Within PBEsol on HSE06 geometries, the v_{Ge}–v_{Ge} pair in alpha-Ge (at the measured lattice, charge -1, spin 1/2, about Cs symmetry, nucleus: Ge with 3 Ge at 2.48 to 2.50 Å, with the most spin, mean of 2 alike) (remark: this charge is never the stable one; another electronic state than HSE06's; may be spin-contaminated; the isotropic part lacks core polarization) is found to have a ⁷³Ge Fermi contact hyperfine interaction of -82.7 MHz and a b(⁷³Ge) (hyperfine tensor with A∥ = a + 2b) of -4.06 MHz.